Task: estimate the rVV10 result for I substituting for Te (site 2 of 4) in InGa7Te4S4 [P3m1] (1 in 12).
Answer: calculated ε(lowest unoccupied) − ε(highest occupied) 0.000 eV